{"compound": "RuTi", "space_group": "Pm-3m", "system": "dissolved Ta, rich limits set by the pure elements or spontaneous vacancies, ignoring other compounds", "method": "r²SCAN", "remark": "this method missed its lab check", "equilibrium activation energy Q for diffusion via Ti vacancies in the Ru-rich limit, measured from its lowest-energy site [eV]": 5.40, "activation energy for Ti-vacancy-mediated diffusion at equilibrium under Ti-rich conditions, referenced to the most stable site [eV]": 7.25}